{"formula": "BaPt4Al4", "case": "(101) film, about 8 Å thick (on the ordered crystal's own axes), with In for the outermost Al", "xc": "PBEsol", "mean nearest-neighbour distance [Å]": 2.542, "height difference Δz between the highest and lowest atoms [Å]": 7.861, "minimum distance d_min from a substitution site to any atom in the rest of the slab [Å]": 2.671}
{"formula": "ordered AlP0.25As0.75", "sg": "P3m1", "xc": "r2SCAN+rVV10", "volume per atom [Å³ per atom]": 22.1}
{"formula": "Ni4Sb3SnSr2", "sg": "P-4m2", "xc": "r2SCAN", "density of electronic states g(E) within roughly 0.4 eV on either side of the Fermi level [states/eV per atom]": 0.566}
{"formula": "TiMnFe4", "sg": "F-43m", "case": "Sc substituting for Ti, 1 in 4", "xc": "r2SCAN+rVV10", "remark": "doubtful", "substitution energy E_sub [eV]": 0.70}
{"formula": "anticotunnite Li2S", "case": "(010) surface plane, 5.6-Å-thick slab", "xc": "HISS", "electron affinity [eV]": 1.77}
{"formula": "Pt3Se8Ta", "sg": "P-3m1", "case": "S-for-Se substitution (site 2 of 4), 1 in every 24 substituted", "xc": "r2SCAN+D3(BJ)", "substitution energy E_sub [eV]": -0.11}
{"formula": "SbSc2Te", "sg": "R3m", "xc": "LDA", "density of electronic states g(E) within roughly 0.4 eV on either side of the Fermi level [states/eV per atom]": 0.565}
{"formula": "Fe3Ir", "sg": "Fm-3m", "case": "neutral Fe vacancy (next to 8 Fe), 32-atom cell", "xc": "r2SCAN", "mean outward relaxation of the nearest neighbours around the defect [Å]": -0.069, "maximum displacement of a host atom from its unrelaxed position [Å]": 0.069}
{"formula": "FrAt", "sg": "Pm-3m", "case": "(110) surface, 9.9 Å film", "xc": "PBEsol", "ionization potential (IP) [eV]": 4.70}
{"formula": "TiMo2", "sg": "I4/mmm", "case": "(110) surface, 4.4 Å film", "xc": "HSE06", "E_vac − EF [eV]": 4.51}
{"formula": "Co3FeNi3", "sg": "P63/m", "case": "(10-10) surface plane, 11.3-Å-thick slab", "xc": "HSE06", "remark": "doubtful: it includes the strain energy of another functional's geometry", "specific surface energy [J/m²]": 1.79}
{"formula": "AuMg6Pt5", "sg": "P2/m", "xc": "r2SCAN", "a [Å]": 4.644, "b-axis lattice constant [Å]": 5.942, "cell length c [Å]": 6.921}
{"formula": "Bi2As2Se3O4", "sg": "Amm2", "xc": "PBEsol", "ΔEf [eV per atom]": -0.68}
{"formula": "B4V3", "sg": "C2/m", "xc": "PBEsol+DMFT", "maximum dynamically screened moment of a d shell in the paramagnetic state [μB]": 0.107, "largest instantaneous d-electron local moment [μB]": 1.763, "m*/m_band": 1.179}
{"formula": "AgGe2PdSr", "sg": "I-4m2", "case": "Sb-for-Ge substitution, 1 in every 10 substituted", "xc": "PET-OMAD-S (machine-learned potential)", "substitution energy E_sub [eV]": -0.17}
{"formula": "chalcopyrite CuAlS2", "sg": "I-42d", "case": "Ge substituting for Al, 1 in 8", "xc": "r2SCAN", "calculated maximum gap around the Fermi energy [eV]": 1.031, "calculated highest occupied to lowest unoccupied eigenvalue gap [eV]": 0.000, "experimental value": "undoped CuAlS2 (chalcopyrite, I-42d): band gap 3.49 eV"}